With PBE0-D3(BJ)/SMD//B3LYP-D4, we obtain for the breaking of the silicon–germanium bond of Si(GeH3)3-GeH3, a cluster mimicking SiGe, by the F⁻ anion with the NH4⁺ cation in water (1 M pre-complexed etchant, +3 explicit H2O, associative route) (remark: this method missed its lab check; ωB97M-V's barriers for Ge and SiGe are far above those from measured etch rates) a Gibbs energy of activation at 25 °C taken as the largest increase from the reactants or any preceding minimum of 130.3 kJ mol⁻¹ and a log10 of the reaction rate per bond in 1/s from the Eyring equation at 25 °C with the preassociated etchant complex at 1 M of -10.0. With ωB97M-V/SMD//B3LYP-D4, we obtain for the scission by aqueous OH⁻ of the Ti–N bond in a Ti(OH)3-NHTi(OH)3 cluster modeling the oxidized surface of titanium nitride (3 additional explicit water molecules, 1 M etchant, hydrolysis) (remark: this method missed its lab check; the metal has fewer neighbors than in many solids, so may react far more easily than its film; the metal may hold too few waters; ωB97M-V's barriers on metals are below measured ones; forms with a further bridge, which can be much lower, were left out) a Gibbs energy of activation at 25 °C taken as the largest increase from the reactants or any preceding minimum of 17.6 kJ mol⁻¹ and a log10 k (Eyring, per bond, k in s⁻¹, 25 °C, 1 M etchant) of 9.7. Calculations on the aqueous cleavage of the Zr-O bond of Zr(OH)3-OZr(OH)3 (a cluster model of ZrO2) by OH⁻ (3 further explicit waters, etchant at 1 mol/L, hydrolysis) with ωB97M-V/C-PCM//B3LYP-D4 (remark: this method missed its lab check; the metal has fewer neighbors than in many solids, so may react far more easily than its film; the metal may hold too few waters; ωB97M-V's barriers on metals are below measured ones; forms with a further bridge, which can be much lower, were left out) yield a Gibbs energy of activation at 25 °C taken as the largest increase from the reactants or any preceding minimum of 49.0 kJ mol⁻¹ and a log10 k (Eyring, per bond, k in s⁻¹, 25 °C, 1 M etchant) of 4.2. Calculations on Si–O bond cleavage by aqueous F⁻ in the low-k organosilicate cluster model Si(CH3)(OH)2-OSiH3 (microsolvated by 2 extra waters, 1 mol/L etchant, associative route) with r2SCAN-D4/SMD//B3LYP-D4 (remark: this method missed its lab check) yield a Gibbs energy of activation at 25 °C taken as the largest increase from the reactants or any preceding minimum of 45.4 kJ mol⁻¹ and a log10 k (Eyring, per bond, k in s⁻¹, 25 °C, 1 M etchant) of 4.8. Calculations on Zr–O scission by 2 HF(aq) in the Zr(OH)3-OZr(OH)3 cluster representing ZrO2 (3 additional explicit water molecules, 1 M pre-associated etchant, alternative to the lowest pathway found, incoming group binds to the metal first) with LC-ωPBE-D3(BJ)/SMD//B3LYP-D4 (remark: this method missed its lab check; the metal has fewer neighbors than in many solids, so may react far more easily than its film; the metal may hold too few waters; ωB97M-V's barriers on metals are below measured ones; forms with a further bridge, which can be much lower, were left out) yield a Gibbs energy of activation at 25 °C taken as the largest increase from the reactants or any preceding minimum of 51.8 kJ mol⁻¹. With PBE0-D3(BJ)/SMD//B3LYP-D4, we obtain for the oxidation of the Ge-Ge bond in the Ge(GeH3)3-GeH3 cluster (a model for germanium) by H2O2 in the presence of F⁻ in aqueous medium (3 more explicit waters, c(etchant) = 1 mol/L, etchant preassembled, oxidation in one step) (remark: this method missed its lab check; ωB97M-V's barriers for Ge and SiGe are far above those from measured etch rates) a Gibbs energy of activation at 25 °C taken as the largest increase from the reactants or any preceding minimum of 150.7 kJ mol⁻¹ and a log10 of the reaction rate per bond in 1/s from the Eyring equation at 25 °C with the preassociated etchant complex at 1 M of -13.6. With ωB97M-V/SMD//B3LYP-D4, we obtain for F⁻-mediated splitting of MoO2(OH)-OMoO2OH (MoO3 model cluster) at its Mo–O bond under aqueous conditions (3 added explicit waters, c(etchant) = 1 mol/L, via initial addition of the new group to the metal) (remark: this method missed its lab check; the metal has fewer neighbors than in many solids, so may react far more easily than its film; the metal may hold too few waters; ωB97M-V's barriers on metals are below measured ones; forms with a further bridge, which can be much lower, were left out) a Gibbs energy of activation at 25 °C taken as the largest increase from the reactants or any preceding minimum of 35.6 kJ mol⁻¹ and a log10 k (Eyring, per bond, k in s⁻¹, 25 °C, 1 M etchant) of 6.6. With ωB97M-V/SMD//B3LYP-D4, we obtain for HCl attack on an Al(OH)2(H2O)-OAl(OH)2(H2O) cluster representing Al2O3 with Al–O bond rupture in aqueous medium (3 additional explicit water molecules, 1 M preassociated etchant, incoming ligand binds to the metal first) (remark: this method missed its lab check; the vibrations don't confirm a saddle; the metal has fewer neighbors than in many solids, so may react far more easily than its film; the metal may hold too few waters; ωB97M-V's barriers on metals are below measured ones; forms with a further bridge, which can be much lower, were left out) a Gibbs energy of activation at 25 °C taken as the largest increase from the reactants or any preceding minimum of 52.4 kJ mol⁻¹ and a log10 of the reaction rate per bond in 1/s from the Eyring equation at 25 °C with the preassociated etchant complex at 1 M of 3.6. Calculations on the aqueous cleavage of the Mo-O bond of MoO2(OH)-OMoO2OH (a cluster model of MoO3) by HF (6 further explicit waters, etchant at 1 mol/L, an alternative to the lowest path found, a path on which the metal first binds the new group) with ωB97M-V/C-PCM//B3LYP-D4 (remark: this method missed its lab check; the metal has fewer neighbors than in many solids, so may react far more easily than its film; the metal may hold too few waters; ωB97M-V's barriers on metals are below measured ones; forms with a further bridge, which can be much lower, were left out) yield a Gibbs energy of activation at 25 °C taken as the largest increase from the reactants or any preceding minimum of 71.2 kJ mol⁻¹. With DLPNO-CCSD(T)/CBS//B3LYP-D4 plus ωB97M-V/SMD solvation, we obtain for OH⁻ attack on Si(SiH3)3–Br (molecular model of silicon after a halogen etch) in water with rupture of the Si–Br bond (extra explicit H2O: 3, etchant: 1 mol/L, pathway: direct, no adduct) (remark: this method missed its lab check; rough, as its top isn't a saddle) a Gibbs energy of activation at 25 °C taken as the largest increase from the reactants or any preceding minimum of 35.5 kJ mol⁻¹ and a log10 k (Eyring, per bond, k in s⁻¹, 25 °C, 1 M etchant) of 6.6. With LC-ωPBE-D3(BJ)/SMD//B3LYP-D4, we obtain for the aqueous cleavage of the Si-H bond of Si-H at a corner of a ten-atom cage cut from silicon and capped with H, as on a (111) face (a cluster model of silicon) by NH2O⁻ (3 additional explicit waters, etchant concentration 1 mol/L, associative mechanism, alternative to the lowest-energy path located) (remark: this method missed its lab check) a Gibbs energy of activation at 25 °C taken as the largest increase from the reactants or any preceding minimum of 122.1 kJ mol⁻¹. With PBE0-D3(BJ)/SMD//B3LYP-D4, we obtain for the aqueous oxidation of the Ge-Ge bond of Ge(OGeH3)(GeH3)2-GeH3 (a cluster model of germanium under its native oxide) by H2O2 (with 3 more explicit water molecules and 1 mol dm⁻³ etchant, oxidation in more than one step, not the most favourable route found) (remark: this method missed its lab check; ωB97M-V's barriers for Ge and SiGe are far above those from measured etch rates) a Gibbs energy of activation at 25 °C taken as the largest increase from the reactants or any preceding minimum of 142.9 kJ mol⁻¹. With ωB97M-V/C-PCM//B3LYP-D4, we obtain for the cleavage of the Si–N bond in the silicon nitride model cluster Si(NH2)2(OH)-N(SiH3)2 by aqueous HF2⁻ in the presence of NH4⁺ (3 extra explicit H2O, [preassociated etchant] = 1 M, associative alternative to the lowest-energy path found) (remark: this method missed its lab check; ωB97M-V's Si-N barriers are far below those from measured etch rates) a Gibbs energy of activation at 25 °C taken as the largest increase from the reactants or any preceding minimum of 94.7 kJ mol⁻¹. Calculations on HF attack on a Si(OH)3-OSi(OH)3 cluster representing SiO2 with Si–O bond rupture in aqueous medium (microsolvated by 2 extra waters, 1 mol/L etchant, associative route) with DLPNO-CCSD(T)/CBS//B3LYP-D4 plus ωB97M-V/SMD solvation (remark: this method missed its lab check) yield a Gibbs energy of activation at 25 °C taken as the largest increase from the reactants or any preceding minimum of 69.3 kJ mol⁻¹ and a log10 k (Eyring, per bond, k in s⁻¹, 25 °C, 1 M etchant) of 0.6. With ωB97M-V/SMD//B3LYP-D4, we obtain for the cleavage of the Hf–O bond by aqueous OH⁻ in the Hf(OH)3-OHf(OH)3 cluster model of HfO2 (6 additional explicit water molecules, 1 M etchant, hydrolysis) (remark: this method missed its lab check; the metal has fewer neighbors than in many solids, so may react far more easily than its film; the metal may hold too few waters; ωB97M-V's barriers on metals are below measured ones; forms with a further bridge, which can be much lower, were left out) a Gibbs energy of activation at 25 °C taken as the largest increase from the reactants or any preceding minimum of 50.9 kJ mol⁻¹ and a log10 k (Eyring, per bond, k in s⁻¹, 25 °C, 1 M etchant) of 3.9. With PBE0-D3(BJ)/SMD//B3LYP-D4, we obtain for the aqueous cleavage of the Si-O bond of Si(OH)3-OC(O)CH3 (a cluster model of deposited SiO2) by water (helped by H3PO4) (microsolvated by 3 extra waters, 1 mol/L etchant, associative route) (remark: this method missed its lab check) a Gibbs energy of activation at 25 °C taken as the largest increase from the reactants or any preceding minimum of 39.6 kJ mol⁻¹ and a log10 k (Eyring, per bond, k in s⁻¹, 25 °C, 1 M etchant) of 5.9. Calculations on Si–O bond cleavage in Si(OSiH3)F2-OSiH3 (a cluster model of SiO2) by H3PO4 together with H3O⁺ in aqueous solution (1 M pre-complexed etchant, +3 explicit H2O, associative route) with LC-ωPBE-D3(BJ)/SMD//B3LYP-D4 (remark: this method missed its lab check) yield a Gibbs energy of activation at 25 °C taken as the largest increase from the reactants or any preceding minimum of 70.7 kJ mol⁻¹ and a log10 of the reaction rate per bond in 1/s from the Eyring equation at 25 °C with the preassociated etchant complex at 1 M of 0.4. Calculations on H2O2/HF oxidation of the Si-H bond in the SiGe cluster model SiH(GeH3)2-H, in water (3 more explicit waters, c(etchant) = 1 mol/L, etchant preassembled, oxidation in multiple steps) with ωB97M-V/SMD//B3LYP-D4 (remark: this method missed its lab check) yield a Gibbs energy of activation at 25 °C taken as the largest increase from the reactants or any preceding minimum of 145.0 kJ mol⁻¹ and a log10 of the reaction rate per bond in 1/s from the Eyring equation at 25 °C with the preassociated etchant complex at 1 M of -12.6. Calculations on the aqueous cleavage of the Si-Ge bond of Si(OH)2-Ge on an edge of a ten-atom cage cut from silicon and capped with H, as on a (100) face, with Si elsewhere (a cluster model of SiGe) by HF (microsolvated by 3 extra waters, 1 mol/L etchant, associative route) with ωB97M-V/SMD//B3LYP-D4 (remark: this method missed its lab check; ωB97M-V's barriers for Ge and SiGe are far above those from measured etch rates) yield a Gibbs energy of activation at 25 °C taken as the largest increase from the reactants or any preceding minimum of 52.4 kJ mol⁻¹, a log10 k (Eyring, per bond, k in s⁻¹, 25 °C, 1 M etchant) of 3.6 and a log10 of the dilute-limit bimolecular TST rate constant per bond in M⁻¹ s⁻¹ at 25 °C of 3.6. With LC-ωPBE-D3(BJ)/SMD//B3LYP-D4, we obtain for the aqueous cleavage of the Si-C bond of Si(OSiH3)(OH)2-CH3 (a cluster model of a low-k organosilicate) by water (helped by NH3) (3 further explicit waters, etchant at 1 mol/L, associative path) (remark: this method missed its lab check) a Gibbs energy of activation at 25 °C taken as the largest increase from the reactants or any preceding minimum of 159.4 kJ mol⁻¹ and a log10 k (Eyring, per bond, k in s⁻¹, 25 °C, 1 M etchant) of -15.1. Calculations on the aqueous cleavage of the Si-C bond of Si(OH)2-CH2 in the ring Si(OH)2CH2(SiH2CH2) (a cluster model of SiC or SiCO) by water (competing associative path, not the lowest found, 3 extra explicit waters, pure water) with ωB97M-V/C-PCM//B3LYP-D4 (remark: this method missed its lab check) yield a Gibbs energy of activation at 25 °C taken as the largest increase from the reactants or any preceding minimum of 132.6 kJ mol⁻¹. With ωB97M-V/SMD//B3LYP-D4, we obtain for the aqueous oxidation of the Si-Si bond of Si(SiH3)2F-SiH3 (a silicon cluster model) by peracetic acid with HF (3 more explicit waters, c(etchant) = 1 mol/L, etchant preassembled, oxidation in multiple steps) (remark: this method missed its lab check) a Gibbs energy of activation at 25 °C taken as the largest increase from the reactants or any preceding minimum of 83.7 kJ mol⁻¹ and a log10 of the reaction rate per bond in 1/s from the Eyring equation at 25 °C with the preassociated etchant complex at 1 M of -1.9. With ωB97M-V/C-PCM//B3LYP-D4, we obtain for the aqueous cleavage of the In-O bond of In(OH)2(H2O)-OZn(OH)(H2O)2 (a cluster model of an oxide of In, Ga, Zn or Sn, such as IGZO or ITO) by water (3 extra explicit H2O, pure water, hydrolysis reaction) (remark: this method missed its lab check; the metal has fewer neighbors than in many solids, so may react far more easily than its film; the metal may hold too few waters; ωB97M-V's barriers on metals are below measured ones; forms with a further bridge, which can be much lower, were left out) a Gibbs energy of activation at 25 °C taken as the largest increase from the reactants or any preceding minimum of 34.8 kJ mol⁻¹ and a log10 of the pseudo-first-order Eyring rate constant per bond in s⁻¹ at 25 °C in pure water of 6.7. Calculations on Si–N bond cleavage in SiF3-N(CH3)SiH3 (a cluster model of SiCN) by HF together with H3O⁺ in aqueous solution (1 M pre-complexed etchant, +3 explicit H2O, associative route) with r2SCAN-D4/SMD//B3LYP-D4 (remark: this method missed its lab check; rough, as its top isn't a saddle; ωB97M-V's Si-N barriers are far below those from measured etch rates) yield a Gibbs free energy barrier at 25 °C (largest rise from the reactants or any preceding minimum, including off-path minima) of 50.7 kJ mol⁻¹ and a log10 of the reaction rate per bond in 1/s from the Eyring equation at 25 °C with the preassociated etchant complex at 1 M of 3.9. With ωB97M-V/SMD//B3LYP-D4, we obtain for the aqueous cleavage of the Si-C bond of SiF3-C6H5 (a cluster model of a low-k film, as made or after a plasma) by acid hydrolysis with H3O⁺ (3 further explicit waters, etchant at 1 mol/L, associative path) (remark: this method missed its lab check; probably too high, as the hydronium must stay beside the bond) a Gibbs energy of activation at 25 °C taken as the largest increase from the reactants or any preceding minimum of 147.9 kJ mol⁻¹, a log10 k (Eyring, per bond, k in s⁻¹, 25 °C, 1 M etchant) of -13.1 and a log10 of the dilute-limit bimolecular TST rate constant per bond in M⁻¹ s⁻¹ at 25 °C of -13.1. With ωB97M-V/SMD//B3LYP-D4, we obtain for the reaction in which H2O2 in water oxidizes the zinc–tellurium bond of the ZnTe model cluster Zn(OH)(H2O)2-TeH (3 additional explicit water molecules, 1 M etchant, stepwise oxidation) (remark: this method missed its lab check; probably too high, as this functional overestimates saddles with a long O-O bond; the metal has fewer neighbors than in many solids, so may react far more easily than its film; the metal may hold too few waters; ωB97M-V's barriers on metals are below measured ones) a Gibbs energy of activation at 25 °C taken as the largest increase from the reactants or any preceding minimum of 97.3 kJ mol⁻¹ and a log10 k (Eyring, per bond, k in s⁻¹, 25 °C, 1 M etchant) of -4.3. With ωB97M-V/SMD//B3LYP-D4, we obtain for F⁻-mediated splitting of In(OH)2(H2O)-OIn(OH)2(H2O) (In2O3 model cluster) at its In–O bond under aqueous conditions (3 added explicit waters, c(etchant) = 1 mol/L, via initial addition of the new group to the metal) (remark: this method missed its lab check; the metal has fewer neighbors than in many solids, so may react far more easily than its film; the metal may hold too few waters; ωB97M-V's barriers on metals are below measured ones; forms with a further bridge, which can be much lower, were left out) a Gibbs energy of activation at 25 °C taken as the largest increase from the reactants or any preceding minimum of 38.3 kJ mol⁻¹ and a log10 k (Eyring, per bond, k in s⁻¹, 25 °C, 1 M etchant) of 6.1. With PBE0-D3(BJ)/SMD//B3LYP-D4, we obtain for the aqueous cleavage of the Si-O bond of SiF3-OSO2OH (a cluster model of SiO2 in sulfuric acid) by water (helped by H3PO4) (microsolvated by 3 extra waters, 1 mol/L etchant, associative route) (remark: this method missed its lab check; a lower path may exist) a Gibbs energy of activation at 25 °C taken as the largest increase from the reactants or any preceding minimum of 31.2 kJ mol⁻¹ and a log10 k (Eyring, per bond, k in s⁻¹, 25 °C, 1 M etchant) of 7.3. Calculations on H3PO4 attack on a Zr(OH)F2-OZr(OH)3 cluster representing ZrO2 with Zr–O bond rupture in aqueous medium (3 additional explicit water molecules, 1 M etchant, alternative to the lowest pathway found, incoming group binds to the metal first) with PBE0-D3(BJ)/SMD//B3LYP-D4 (remark: this method missed its lab check; the metal has fewer neighbors than in many solids, so may react far more easily than its film; the metal may hold too few waters; ωB97M-V's barriers on metals are below measured ones; forms with a further bridge, which can be much lower, were left out) yield a Gibbs energy of activation at 25 °C taken as the largest increase from the reactants or any preceding minimum of 53.8 kJ mol⁻¹. Calculations on the scission of the Si-N bond of SiF3-NHSiH3 (a Si3N4 model cluster) by HF2⁻ in aqueous solution (microsolvated by 2 extra waters, 1 mol/L etchant, associative route) with LC-ωPBE-D3(BJ)/SMD//B3LYP-D4 (remark: this method missed its lab check; a deeper minimum may come first, from which it would be higher; ωB97M-V's Si-N barriers are far below those from measured etch rates) yield a Gibbs energy of activation at 25 °C taken as the largest increase from the reactants or any preceding minimum of 34.4 kJ mol⁻¹ and a log10 k (Eyring, per bond, k in s⁻¹, 25 °C, 1 M etchant) of 6.8. Calculations on the aqueous cleavage of the Si-N bond of Si(CH3)3-NHSiH3 (a cluster model of SiCN) by OH⁻ with N(CH3)4⁺ (3 further explicit waters, etchant at 1 mol/L, its parts already together, associative path) with ωB97M-V/SMD//B3LYP-D4 (remark: this method missed its lab check; ωB97M-V's Si-N barriers are far below those from measured etch rates) yield a Gibbs energy of activation at 25 °C taken as the largest increase from the reactants or any preceding minimum of 88.7 kJ mol⁻¹ and a log10 of the reaction rate per bond in 1/s from the Eyring equation at 25 °C with the preassociated etchant complex at 1 M of -2.8. With ωB97M-V/C-PCM//B3LYP-D4, we obtain for aqueous H2O2 + NH3 oxidation of the Si–H bond of SiH3-H (3 more explicit waters, c(etchant) = 1 mol/L, etchant preassembled, oxidation in multiple steps) (remark: this method missed its lab check) a Gibbs energy of activation at 25 °C taken as the largest increase from the reactants or any preceding minimum of 114.5 kJ mol⁻¹ and a log10 of the reaction rate per bond in 1/s from the Eyring equation at 25 °C with the preassociated etchant complex at 1 M of -7.3.